Q: What does rev-vdW-DF2 give for Ni on W's site beside an adatom of H in free-standing monolayer 2H-WSe2 (remark: a lower bound, as the guest's own compounds aren't counted; not checked against measurements)?
A: The formation energy when neutral (W-rich, with Ni from fcc Ni and H from H2 gas) is 3.18 eV and the formation energy when neutral (Se-rich, with Ni from fcc Ni and H from H2 gas) is 1.70 eV.

Q: What does G0W0@ωB97X-D3(BJ)//ωB97X-D3(BJ) give for gaseous SiF2Br2 (name: dibromodifluorosilane)?
A: The binding energy of occupied level 1 (counted from the highest, with levels of like energy grouped) is 11.5 eV, the binding energy of occupied level 2 (counted from the highest, with levels of like energy grouped) is 11.8 eV, the binding energy of occupied level 3 (counted from the highest, with levels of like energy grouped) is 12.2 eV, the binding energy of occupied level 4 (counted from the highest, with levels of like energy grouped) is 12.4 eV, the binding energy of occupied level 5 (counted from the highest, with levels of like energy grouped) is 13.5 eV and the binding energy of occupied level 6 (counted from the highest, with levels of like energy grouped) is 15.2 eV.

Q: What does PW6B95-D3(BJ)//ωB97X-D3(BJ) give for the gas-phase oxidative addition Ru(Me-amd)2(CO) + CH4 → RuH(Me-amd)2(CH3)(CO) (Me-amd: N,N'-dimethylacetamidinate) (remark: the same calculation in ωB97M-V missed its lab check on activation energies; one step's saddle wasn't found in DFT)?
A: The transition-state enthalpy at 298 K (relative to the separated reactants, singlet path, step 2 of 2) is 121.5 kJ/mol.

Task: estimate the PBEsol on r2SCAN+rVV10 geometries result for a free-standing (111) film of 10 cation layers cut from polar orthorhombic (Pca21) HfO2 (polar axis c, with 1 × (OH⁻ added on the positive face and H⁺ added on the negative face) per 45 Å² cell) (remark: not checked against measurements).
Answer: surface energy (mean of both faces, relative to the crystal and free H2O at 0 K) 1.00 J/m², energy relative to the bulk monoclinic (P21/c) phase and free H2O at 0 K 200.0 meV per cation, energy of the crystal that it was cut from relative to the bulk monoclinic (P21/c) phase 60.0 meV per cation and energy change from the bare film (per pair of charges put on the faces, taking up H2O, negative if favorable) -3.400 eV